First-principles data

With LDA, we obtain for the neutral point defect V$_\text{Se}$ in Zn$_{2}$SSe [P$\bar{4}$m2] (biaxially strained by +3% in the (001) plane, cell of 32 atoms) a calculated widest gap near the Fermi level of 1.467 eV and a calculated gap between filled and empty levels of 1.467 eV. Calculations on the AgScGe(10$\bar{1}$0) surface [P$\bar{6}$2m] (15.7 Å thick film) with r2SCAN yield a work function of 4.2 eV. With r2SCAN+rVV10, we obtain for the point defect Pd$_\text{Co}$ in Ga$_{5}$CoY [P4/mmm] (1 out of 4) a substitution energy of -0.5 eV. Calculations on the CaGeSi(11$\bar{2}$0) surface [R3m] (11.8 Å thick film) with r2SCAN yield a density of states within about 0.2 eV of the Fermi level of 0.193 states/eV per atom. With r2SCAN, we obtain for the Hf$_{3}$ZrO$_{8}$(100) surface [Cmmm] (6.8 Å thick film) a surface energy of 1.0 J/m2. Calculations on Pd$_{2}$Co$_{3}$ [I4/mmm] with MACE-MPA-0 (machine-learned potential) yield a formation energy of 0.1 eV/atom. With RPBE, we obtain for the Al$_{2}$NP(11$\bar{2}$0) surface [R3m] (6.9 Å thick film) an electron affinity of 3.8 eV. With PBEsol, we obtain for the (110) surface of TiNiSi [F-43m] (9.9 Å film) an ionization potential of 4.2 eV. With PBE, we obtain for the Zn$_{2}$Mg$_{3}$O$_{5}$(100) surface [C2/m] (17.3 Å thick film) a work function of 5.3 eV. Calculations on YAl3O6 [R3] with MACE-MPA-0+D3(BJ) (machine-learned potential) yield a volume of 10 Å³/atom. Calculations on the AlGa$_{2}$P$_{3}$(100) surface [I$\bar{4}$m2] (7.7 Å thick film) with HSE06@PBE yield a calculated band gap of 2.0 eV. Calculations on the point defect Ni$_\text{Cu}$ in AgCuS (copper silver sulfide) [Cmcm] (1 out of 8) with PET-OMat-S+D3(BJ) (machine-learned potential) (remark: doubtful: it relaxed to a cell whose proportions differ from the given one's by over 8%) yield a substitution energy of 0.1 eV. Calculations on Y$_{4}$Sb$_{2}$S$_{3}$ [P$\bar{6}$m2] with SevenNet-l3i5 (machine-learned potential) yield a formation energy of -1.5 eV/atom. Calculations on the point defect Pb$_\text{Li}$ in LiZnP (lithium zinc phosphide) [F$\bar{4}$3m] (1 out of 16) with PBE (remark: doubtful: it includes the strain energy of another functional's geometry) yield a substitution energy of 4.8 eV. With HSE06@PBE, we obtain for the AgSrSF(100) surface [P4/nmm] (4.0 Å thick film) an ionization potential of 5.4 eV. Calculations on ScSbSTe$_{2}$ [R3m] with LDA yield a density of states at the Fermi level of 0.009 states/eV per atom. Calculations on a (100) slab of HfO$_{2}$ (hafnium(IV) oxide) [P4$_{2}$/nmc] (3.6 Å thick film) with rVV10 (remark: doubtful: it includes the strain energy of another functional's geometry) yield a surface energy of 1.2 J/m2. Calculations on NbTiGe$_{2}$ [Cmmm] with r2SCAN yield a lattice constant a of 3.648 Å, a lattice constant b of 4.744 Å and a lattice constant c of 7.583 Å. With HSE06@PBE, we obtain for the Al$_{2}$InAs$_{3}$(11$\bar{2}$0) surface [P3m1] (4.2 Å thick film) an ionization potential of 5.9 eV. Calculations on cadmium at the aluminum position in a sheet of aluminum chloride (sublattice concentration 1/8) with r2SCAN yield a net spin moment of the cell of 1 μB and a largest spin moment on one atom of 0.088 μB. Calculations on the point defect Y$_\text{Sr}$ in Sr$_{2}$CuO$_{3}$ (distrontium copper trioxide) [Immm] (dopant: Y, 10%) with PBE yield a lattice constant a of 3.506 Å, a lattice constant b of 3.957 Å, a lattice constant c of 12.75 Å, a mean distance from the doped site to its 7 nearest neighbours of 2.426 Å and a change in volume per atom of -1.414 %. With PBEsol, we obtain for the MoSiC$_{2}$(11$\bar{2}$0) surface [P6$_{3}$mc] (7.7 Å thick film) a mean distance to the nearest neighbour of 1.888 Å, a distance between the film's outermost nuclei of 6.538 Å and a shortest distance between two atoms of 1.799 Å. Calculations on Ag substituting for Fe in bcc Fe [Im-3m] (1 in 32) with r2SCAN yield a substitution energy of 1.2 eV. Calculations on the (110) surface of CoPtAl2 [P4/mmm] (4.2 Å film) with PBE yield a work function of 4.9 eV.